With DFT-r2SCAN, we obtain for the Mo_Cu-B_i pair in cubic Cu (No. 225) (supercell of 108 sites, pair distance 4.11 Å, 1 shared host neighbour, B with 6 neighbouring Cu) a d_min(B-Cu) of 1.92 Å.